Computed values

otherwise H-passivated (110) surface of Si, band of the Si-C stretch of CH3 bonded to Si (mixed with the wag of SiH2 bonded to C and Si; one mode per cell) at the reacting site after the step SiH3CH3(g) → SiH2CH3* + H* (at two bonded surface atoms (bare Si and bare Si)), 1.3 nm² cell by rev-vdW-DF2 (remark: the product may have lower forms) → harm. freq. 683 1/cm
alpha-cristobalite SiO2 (101) surface carrying 4.9 × 10¹⁴ single silanols/cm², band of the O-H stretch of weakly hydrogen-bonded OH bonded to Si (one mode per cell) at the reacting site before the step O-H* + Ru(EtCp)(dmpd) → O-Ru(EtCp)* + Hdmpd (dmpd = 2,4-dimethylpentadienyl), 1.6 nm² cell by rev-vdW-DF2 (remark: such values missed their lab check in r2SCAN+rVV10) → harm. freq. 3540 1/cm